Computed values

- reaction Al(CH3)2Cl* → Al(CH3)Cl* + CH3* on Al-terminated γ-TiAl(110) precovered with 7.3 Br per nm², slab cell with a surface area of 1.37 nm²: harmonic transition-state theory on RPBE//rev-vdW-DF2 (remark: the layer has a lower arrangement that the search missed; the barrier may be too high, as the path starts above the reactants' lowest state; the surface itself rearranges; may include a further rebuilding of the surface; any barrier to entering the layer is left out; may be too fast, as any rise to the separated fragments isn't counted) log10 γ (reaction probability per gas-phase collision with the surface, no blocking by the layer, 300 °C) -17.0
- Pt_2 on clean Si(100)-p(2×2) with buckled dimers, lowest energy found, reactions with the surface allowed: PBEsol (remark: the same calculation in r2SCAN+rVV10 missed its lab check; an atom lies within the surface; it reacts with the surface, and a lower structure may well be missing) E_b/n relative to isolated adatoms (positive = attractive) 0.20 eV, ΔE per atom relative to bulk metal -0.50 eV
- gas–solid reaction 3 MoBr4(g) + 13 SiCl4(g) + 8 H2(g) → Mo3Si(s) + 12 SiBrCl3(g) + 16 HCl(g): CCSD(T) with measured sublimation enthalpies and rev-vdW-DF2's formation energy of the solid reaction enthalpy at 298 K 1.77 eV
- β-Si3N4(0001) surface with 6.0 NH2 groups and 6.0 NH groups per nm², etch step (*N)2(*NH)Si(CF3) + HCl(g) → (*N)2(*NH)SiCl + CHF3(g) (HCl replacing CF3), A_cell = 1.50 nm²: HSE06-D3(BJ)//r2SCAN+rVV10 (remark: r2SCAN+rVV10 missed its lab check on barriers; a higher saddle may lie on the way; a proton is already shared or passed in the adsorbed state) activation barrier relative to the adsorbed reactants 3.15 eV
- As vacancy near the interface of In0.5Ga0.5P strained in-plane to the GaAs(001) lattice, 4.9 Å from the interface 1 plane, in GaAs, coordinated to 4 Ga: HISS (remark: one site in one model; the defect moves or rebonds away from this site; not converged with the cell's size; the same calculation in HSE06 missed its lab check) U_eff = E(q+1) + E(q−1) − 2E(q) at q = -1 0.29 eV, U_eff = E(q+1) + E(q−1) − 2E(q) at q = -2 -0.44 eV
- NO* → N* + O* on Si/Ti-terminated Ti5Si3(0001): harmonic transition-state theory on RPBE//rev-vdW-DF2 (remark: the program warned about an electronic state) lg(k_fwd/s⁻¹) at 200 °C 12.5, lg(k_fwd/s⁻¹) at 300 °C 12.6, lg(k_fwd/s⁻¹) at 400 °C 12.7
- interstitial O near the SiO2/GaN interfaces on both polar faces, 0.8 Å into the amorphous SiO2 from interface 1, the Ga face, (0001), of GaN against SiO2, bonded to 2 Ga + 1 Si at charge +1, bonded to 1 Ga + 1 Si at charge -2: HSE06 (remark: one site in one model; a metastable level; the defect moves or rebonds away from this site; this method missed its lab check) trap energy E_T − E_V for the 0/-1 transition, with respect to the GaN valence band 2.19 eV, E_c − E(0/-1), GaN 1.02 eV, (0/-1) charge transition level above the VBM of amorphous SiO2 3.23 eV, depth of the (0/-1) defect level below the conduction band edge of amorphous SiO2 4.24 eV, trap energy E_T − E_V for the -1/-2 transition, with respect to the GaN valence band 1.92 eV, E_c − E(-1/-2), GaN 1.29 eV
- hydroxylated monoclinic-phase HfO2(-111) at 2.3 terminal plus 2.3 bridging OH per nm², reaction O-H* + Ge2H6 → O-GeH3* + GeH4 (first ligand exchange; GeH3 = germyl), A_cell = 1.31 nm²: HSE06-D3(BJ)//r2SCAN+rVV10 (remark: r2SCAN+rVV10 missed its lab check on barriers) energy barrier relative to the adsorbed reactants 1.17 eV, ΔE_TS (vs. separated reactants) 0.30 eV, reverse activation barrier E_a,r with respect to the adsorbed products 0.92 eV, overall energy barrier including desorption (largest rise from any state to a subsequent one) 1.17 eV
- clean Si0.25Ge0.75(001)-2×1, band of the wag of AsH2 bonded to Si (one mode per cell) at the reacting site after the step AsH3(g) → AsH2* + H* (at the two atoms of one dimer (bare Si and bare Si)), 2.5 nm² per periodic cell: rev-vdW-DF2 (remark: not checked against measurements; the product may have lower forms) IR intensity per cell with the field normal to the surface 4.7 km/mol
- α-quartz SiO2(10-10) with 7.6 vicinal silanols per nm², surface O atom (bonded to H, and to O of the adsorbate; accepting an H bond from O, donating an H bond to O; 0.5 Å above the adsorbate-free surface's top heavy atom) beside reacted atomic O (turned into HO2 (with OH from the slab, on Si)), coverage 0.76 per nm²: HSE06 ΔSCF on r2SCAN+rVV10 geometries (remark: its lab check passed, but had no case like this; other products may be lower; less sure, as electrons probably drifted into a level that the hole pulls down) O 1s BE (vs. E_vac of the adsorbate-free surface, one-point calibration to experiment) 539.89 eV, O 1s chemical shift referenced to the substrate's own O 1s line 1.81 eV
- bare Ti(0001) slab, C atom (in C2H6N; bonded to 3 H and N, and to 2 Ti of the surface) of reacted SiMe2(NMe2)2 (split into C4H10NSi (on Ti), 2 × H (on Ti) and C2H6N (on Ti)), adsorbed at a surface density of 0.84 × 10¹⁴ per cm²: r2SCAN ΔSCF on r2SCAN+rVV10 geometries (remark: its lab check passed, but had no case like this; other products may be lower) binding energy of the C 1s photoemission line (zero at the Fermi level, calibrated using one measured line) 285.98 eV
- indium gallium zinc oxide InGaZnO4 in #10, (Mg_Zn + Li_Zn) complex, Ga and Zn ordered in rows, charge +1, spin 1, about Cs symmetry, nucleus: Li with 4 O at 1.92 to 1.99 Å, part of the defect, 1.99 Å from the atom with the most spin: PBEsol on HSE06 geometries contact hyperfine coupling to the lithium-7 nucleus -2.13 MHz, anisotropic ⁷Li hyperfine constant b (A∥ = a + 2b) 0.70 MHz, C_Q(⁷Li) -0.09 MHz, N↑ − N↓ in the atom's Voronoi cell -0.006 electrons
- bare ruthenium (0001) substrate, band of the antisymmetric deformation of CH3 bonded to N (the lower in wavenumber of 2 such; 2 modes per cell) at the reacting site after the step Ti(NMe2)4 → Ti(NMe2)3* + NMe2*, 1.0 nm² per periodic cell: PBEsol (remark: such values missed their lab check in r2SCAN+rVV10; the product may have lower forms) intensity-weighted centroid of the harmonic frequencies 1291 cm⁻¹
- deposition of W(s) from WBr5(g) and 5/3 NH3(g), releasing 5/6 N2(g) and 5 HBr(g): ωB97M(2) with measured sublimation enthalpies (remark: the same calculation in ωB97M-V missed its lab check) reaction enthalpy at 298 K 1.52 eV
- α-GaN, (F_i + Si_Ga) complex, charge 0, Cs symmetry, local vibrational mode: the 10th highest of 10 found about its light atoms, in a phonon gap: r2SCAN (remark: its lab check passed, but had no case like this; further local modes may be missing) Δω_harm (²⁸Si→³⁰Si at defect Si) -0.7 cm⁻¹
- amorphous GeO2, reaction Ge-O + HCl → Ge-Cl + H-O of one molecule with one Ge-O bond, at one 1.74 Å bond picked for a low product, with the attacked Ge bonded to 4 O, and the leaving O to 2 Ge at an angle of 136° to the bond, with the molecule beside it, before it reacts: r2SCAN+rVV10 (remark: a learned potential made the glass) distance of the departing oxygen atom from the attacked germanium atom 1.74 Å, distance of the molecule's chlorine atom from the attacked germanium atom 5.89 Å, distance between the attacking molecule's chlorine and the transferring hydrogen 1.29 Å, r(leaving O···transferred H) 4.51 Å
- bare Re(0001) slab, C atom (in C3H9Si; bonded to 3 H and Si, and to Re of the surface) of the adsorbed product of the step SiMe3(NMe2) → SiMe3* + NMe2*, adsorbed at a surface density of 0.95 × 10¹⁴ per cm²: RPBE ΔSCF on r2SCAN+rVV10 geometries (remark: not checked against measurements; the product may have lower forms) core-level C 1s binding-energy shift (relative to C bonded to 3 H and Si in gaseous SiMe3(NMe2), after adding the adsorbate-free surface's work function) -1.10 eV
- SiCl4 adsorbed on the Si-terminated NiSi2(111) surface precovered with 13.0 Si atoms/nm², slab cell with a surface area of 1.15 nm²: r2SCAN+rVV10//rev-vdW-DF2 (remark: the same calculation in rev-vdW-DF2 missed its lab check on clean surfaces) E_ad (negative = bound) -0.46 eV, adsorption energy relative to that on the clean surface (positive = destabilized) -0.04 eV
- clean (0001)-oriented α-Al2O3 surface, Si atom (bonded to 3 H, and to O of the surface) of intact adsorbed SiH3Cl, adsorbed at a surface density of 0.73 × 10¹⁴ per cm²: HSE06 ΔSCF on r2SCAN+rVV10 geometries (remark: its lab check passed, but had no case like this; partly dissociated, with a bond stretched by over 18%; at best metastable, as a reacted form is lower; a bond of the surface opens) Si 2p3/2 BE (vs. E_vac of the adsorbate-free surface, one-point calibration to experiment) 107.60 eV
- glassy Ga2O3, Ga atom (neighbours O at 1.86, 1.96, 1.98 and 2.14 Å; H at 1.62 Å; nearest metal Ga at 3.07 Å; 1.62 Å from the defect) at interstitial H (charge -1; as H on metal; nearest metals Ga at 1.6 Å, Ga at 1.9 Å, Ga at 2.9 Å, Ga at 3.0 Å and Ga at 3.4 Å): LAK ΔSCF on r2SCAN geometries (remark: not checked against measurements; a learned potential made the glass; usually not the lowest form at this charge; includes a lasting rearrangement of the glass; without the cell's charged background, about 0.2 eV higher per unit of positive charge) Ga 2p BE shift vs. mean Ga BE of the defect-free film -0.32 eV
- C2H5(ads) → CH3CH(ads) + H(ads) on Al/Cu-terminated η2-CuAl(001) in the b < c < a axis setting: rev-vdW-DF2 d(C–H) at the transition state for the bond being cleaved 1.65 Å, magnitude of the imaginary vibrational wavenumber at the saddle point, slab kept rigid 1124 cm⁻¹, net charge on the adsorbate at the saddle point (Bader partitioning) -1.21 e, zero-point energy correction to the forward activation energy -0.18 eV
- gas-phase dissociative ionization e⁻ + MoO(NMe2)2 → MoO(NMe2) + NMe2⁺ (rearranged) + 2 e⁻: B2GP-PLYP-D3(BJ)//ωB97X-D3(BJ) (remark: not checked against measurements) thermochemical reaction threshold ΔE(0 K) 9.23 eV
- slab model of the tetragonal ZrO2 (101) surface (P42/nmc, free-standing, 6 cation layers), indexed on a 3.6 × 3.6 × 5.2 Å cell, with 2 H2O taken up on each face, doped with 2 Al for Zr and 1 O vacancy per 45 Å² cell, dopants in the outermost cation layer: r2SCAN+rVV10 (remark: not checked against measurements; includes a lasting rearrangement of the host) solution energy relative to corundum and monoclinic ZrO2 0.285 eV per Al
- fluorinated wurtzite ZnO(10-10), with 11.9 F per nm², ligand transfer F* + PCl3 → Cl* + PFCl2, which hands Cl to a top Zn atom (originally bonded to 4 F and 1 O), 1.34 nm² cell: r2SCAN+rVV10 (remark: the surface is metastable, as it has a lower form) Bader charge of the reacting F atom in the activated complex -0.74 e, Bader charge of the reacting P atom in the activated complex 1.77 e, Bader charge of the reacting Cl atom in the activated complex -0.49 e
- AlSb (F-43m) with Ge on 1.56% of the Sb sites (2.7×10²⁰ cm⁻³), periodic array of neutral dopants, at the undoped r2SCAN+rVV10 lattice, no spin-orbit coupling: TASK on r2SCAN geometries (remark: not checked against measurements) E_F depth below E_V (undoped host in the RBA, same hole density p) 0.115 eV, D(E_F) for rigid bands of the pure host at matched hole density 3.5e+21 per eV per cm³
- H interstitial in amorphous Ga-Zn-O (Ga:Zn = 2:1), independent structural model 1 with 168 atoms: DD-PBE0 + transition-state theory with r2SCAN prefactors (remark: a learned potential made the glass; the activation energy is too high, to judge by measurements) log₁₀(D₀ / cm² s⁻¹) for charge state +1, 100–400 °C -0.4
- bare (100) face of TiN, surface Ti atom (bonded to 5 N, and to Br of the adsorbate; level with the adsorbate-free surface's top heavy atom; one of 4 alike) beside intact adsorbed TiBr4, adsorbed at a surface density of 0.86 × 10¹⁴ per cm²: r2SCAN on r2SCAN+rVV10 geometries Bader atomic charge q(Ti) in the electronic ground state 1.80 e, Ti Bader charge (core-hole state, incl. hole charge) 1.43 e
- a free-standing (010) film of 6 cation layers cut from polar orthorhombic (Pca21) ZrO2, polar axis c, with 1 × (O replaced by NH) on each face per 27 Å² cell: r2SCAN on r2SCAN+rVV10 geometries (remark: not checked against measurements; the bare film is only metastable) surface functionalization energy per O replaced by NH (from the bare film, reactant NH3, byproduct H2O, negative if downhill) 1.222 eV
- phosphosilicate glass with one P to eight Si (modelled as Si32P4O74), reaction P=O + H2 → P(H)-OH of one molecule with one P=O bond, at one 1.45 Å bond picked as typical, with the attacked P bonded to O at 1.45, O at 1.57, O at 1.58 and O at 1.58 Å, and the double bond's O to 1 P, at the transition state: r2SCAN+rVV10 (remark: the glass is a bond-switching model) imaginary-mode wavenumber with the rest of the host held rigid 1515 cm⁻¹, interatomic distance of the attacked P from the double-bond O 1.53 Å, d(P–H) between the attacked atom and the attacking atom from the molecule 1.72 Å, H(attacking)–H(transferred) distance 1.04 Å, double-bond O···transferred H distance 1.27 Å
- Lu-substituted polar orthorhombic Hf0.5Zr0.5O2 with Lu on 6.25% of cation sites and 1.56% of the O sites vacant to compensate it, lattice-matched to the polar phase's (001) plane under +2% biaxial strain, own minimum-energy orientation, cation disorder from a single Hf15Zr15Lu2O63 SQS: r2SCAN+rVV10 (remark: not checked against measurements) energy difference from the polar Pca2_1 film, E − E_film(Pca2_1) -14.7 meV per formula unit
- a-GaZnO (Ga:Zn = 1:5), O atom (bonded to 2 Ga and 2 Zn; 2.86 Å from the defect) at an O vacancy holding one H (charge -1; as H on metal; the missing O was bonded to 2 Ga and 1 Zn; nearest metals Ga at 1.6 Å, Zn at 2.0 Å, Ga at 2.9 Å, Zn at 3.0 Å and Zn at 3.3 Å): HSE06 on r2SCAN geometries (remark: such values missed their lab check; a learned potential made the glass; metals trap two of the electrons, and in HSE06 such forms are almost never as stable as charge +1) ¹⁷O quadrupolar coupling constant C_Q 4.38 MHz
- substrate-free cubic CeO2 film (Fm-3m fluorite phase, (100) orientation, 6 cation layers), clean film held at +2% biaxial lattice strain: r2SCAN+rVV10 (remark: not checked against measurements) average Bader charge on the cations of cation plane 1, counting inwards from the surface (mean of the two sides) 2.33 e, average Bader charge on the cations of cation plane 2, counting inwards from the surface (mean of the two sides) 2.38 e, average Bader charge on the cations of cation plane 3, counting inwards from the surface (mean of the two sides) 2.38 e